First-principles data

Crystal & Symmetry & Theory & Average imaginary part of the interband relative permittivity (800–2500 nm) \\
\hline
CaLaRh₄Ge₄ & P4/mmm, #123 & r²SCAN & 26 \\
SrYBi₂ & R-3m, #166 & r²SCAN+rVV10 & 14 \\
Hf₃Zn₂ & P4/mmm, #123 & r²SCAN & 33 \\
V₂FeNi & P4/mmm, #123 & r²SCAN & 33 \\
La₃Ni₂Si₄ & C2/m, #12 & r²SCAN & 28 \\
YSc3Mg4 & P4/mmm & r²SCAN & 21 \\
Mn₂VAl & P4/mmm, #123 & r²SCAN & 24 \\
ordered BaSn₁.₅Ge₀.₅ & Pmm2, #25 & r²SCAN & 25 \\
Sc3AuAl3Ge2 & P-62m & r²SCAN & 28 \\
Zr₆MoZn₅ & Cmmm, #65 & r²SCAN & 31 \\
Zr2RuGe2 & C2/m & r²SCAN & 31 \\
Y₆CuZn₅ & Immm, #71 & r²SCAN & 16 \\